* Sn2ZrBa3O9 [Cmmm, orthorhombic]: PBE (remark: doubtful) harmonic mean of the directional hole effective masses 1.105 mₑ
* HfGeSi2O8 [I-4m2]: HSE06 calculated min. direct gap 3.288 eV
* AlCuPtRh [F-43m, cubic], under 6 GPa: PBE cell volume per atom 13.9 A^3/atom
* PtFe6O8 [C2/m, monoclinic]: PBE+U maximum atom-resolved spin moment 3.750 μ_B
* NiCoFe2 [P-6m2, hexagonal], (11-20) in-plane biaxial strain of -1%: PBEsol magnetic moment per atom 1.50 Bohr magnetons per atom
* Ga4Al3Sb7 [R3m]: r2SCAN electron band mass 0.05 mₑ
* SnSSe, 2D slab, +4.8% equibiaxial in-plane strain: SCAN (remark: doubtful) E_vac − E_VBM 6.80 eV
* GeBi2Te4, 2D slab, -1.6% in-plane uniaxial strain perpendicular to the shortest lattice vector: PET-MAD-S 1.6 (machine-learned potential) strain energy Es 1.281 meV/atom, uniaxial stress (tension positive) -1.086 N/m